Calculated properties

crystal, symmetry, functional, remark, result
Ca₂IrRhSi₂, P2₁/m, r2SCAN, -, mean distance from Ir to its 12 nearest neighbours 2.810 Å
Ru₆Cu₂IrCo₆, Cm, PBEsol, not the ground state, mean distance from Ir to its 12 nearest neighbours 2.591 Å; mean distance from Cu to its 12 nearest neighbours 2.597 Å
Y₂VIr₂Rh, C2/m, r2SCAN, -, mean distance from Ir to its 12 nearest neighbours 2.898 Å; mean distance from Rh to its 12 nearest neighbours 2.899 Å
Ir₅Pt₃Ni₂, Cm, PBEsol, -, mean distance from Ir to its 12 nearest neighbours 2.700 Å; mean distance from Pt to its 12 nearest neighbours 2.699 Å
TiIrRh, P2/c, PBEsol, -, mean distance from Ir to its 12 nearest neighbours 2.716 Å
Ti₂CoIrRh₂, P2/c, PBEsol, -, mean distance from Ir to its 12 nearest neighbours 2.661 Å; mean distance from Co to its 12 nearest neighbours 2.650 Å
MnIr₅, P2/m, PBEsol, -, mean distance from Ir to its 12 nearest neighbours 2.686 Å
Cr₄Co₃IrC₂, Cm, PBEsol, -, mean distance from Ir to its 12 nearest neighbours 2.606 Å; mean distance from Co to its 12 nearest neighbours 2.584 Å